amorphous GeSe2, reaction Se-Se + HBr → Se-Br + H-Se of one molecule with one Se-Se bond, at one 2.34 Å bond picked for a low transition state and for a low product, with the attacked Se bonded to 1 Se and 1 Ge, and the leaving Se to 1 Se and 1 Ge at an angle of 101° to the bond
functional: r2SCAN on r2SCAN+rVV10 geometries
remark: not checked against measurements; a learned potential made the glass; counted from a lower form of the glass
reactant complex energy with respect to the isolated molecule and the empty glass: -0.16 eV

non-crystalline WO3, reaction W-O + HCl → W-Cl + H-O of one molecule with one W-O bond, at one 1.81 Å bond picked as typical, with the attacked W bonded to 4 O, and the leaving O to 2 W at an angle of 124° to the bond
functional: PBE0-D3(BJ) on r2SCAN+rVV10 geometries
remark: not checked against measurements; a learned potential made the glass; its cells are open ones, with large voids; the search is unsure in glasses with a metal
reactant complex energy with respect to the isolated molecule and the empty glass: -0.54 eV

organosilicate glass (SiCOH) with one methyl group to three Si (modelled as Si30C10O55H30), reaction Si-O + H2S → Si-SH + H-O of one molecule with one Si-O bond, at one 1.63 Å bond picked for a low product, with the attacked Si bonded to 3 O and 1 C, and the leaving O to 2 Si at an angle of 151° to the bond
functional: r2SCAN on r2SCAN+rVV10 geometries
remark: not checked against measurements; the glass is a bond-switching model
reactant complex energy with respect to the isolated molecule and the empty glass: 0.33 eV

amorphous Si40O70 (SiOₓ, x = 1.75), reaction Si-Si + H2 → Si-H + H-Si of one molecule with one Si-Si bond, at one 2.33 Å bond picked for a low transition state and as typical, with the attacked Si bonded to 3 O and 1 Si, and the leaving Si to 2 O and 2 Si at angles of 103°, 113° and 114° to the bond
functional: PBE0-D3(BJ) on r2SCAN+rVV10 geometries
remark: not checked against measurements; the glass is a bond-switching model
reactant complex energy with respect to the isolated molecule and the empty glass: -0.12 eV

amorphous LaAlO3, reaction La-O + H2 → La-H + H-O of one molecule with one La-O bond, at one 2.5 Å bond picked as typical, with the attacked La bonded to 8 O, and the leaving O to 1 Al and 3 La at angles of 92°, 98° and 104° to the bond
functional: r2SCAN on r2SCAN+rVV10 geometries
remark: not checked against measurements; a learned potential made the glass; other bonds change too; the search is unsure in glasses with a metal; includes a lasting rearrangement of the glass
reactant complex energy with respect to the isolated molecule and the empty glass: 1.16 eV

amorphous silicon oxycarbide with 9% C and no H (modelled as Si42C10O64), reaction Si-C + H2S → Si-SH + H-C of one molecule with one Si-C bond, at one 1.89 Å bond picked as typical, with the attacked Si bonded to 2 O and 2 C, and the leaving C to 4 Si at angles of 82°, 112° and 120° to the bond
functional: r2SCAN on r2SCAN+rVV10 geometries
remark: not checked against measurements; the glass is a bond-switching model
reactant complex energy with respect to the isolated molecule and the empty glass: -0.18 eV

non-crystalline Hf2Si2O5N2, reaction Hf-O + H2 → Hf-H + H-O of one molecule with one Hf-O bond, at one 2.17 Å bond picked as typical, with the attacked Hf bonded to 6 O and 1 N, and the leaving O to 1 Si and 2 Hf at angles of 98° and 121° to the bond
functional: PBE0-D3(BJ) on r2SCAN+rVV10 geometries
remark: not checked against measurements; a learned potential made the glass; the search is unsure in glasses with a metal
reactant complex energy with respect to the isolated molecule and the empty glass: 0.22 eV

amorphous phosphosilicate with a 1:8 phosphorus-to-silicon atom ratio (represented by Si32P4O74), reaction P=O + HCl → P(Cl)-OH of one molecule with one P=O bond, at one 1.45 Å bond picked for a low transition state, with the attacked P bonded to 4 O, and the double bond's O to 1 P
functional: rev-vdW-DF2 on r2SCAN+rVV10 geometries
remark: not checked against measurements; the glass is a bond-switching model
reactant complex energy with respect to the isolated molecule and the empty glass: -0.25 eV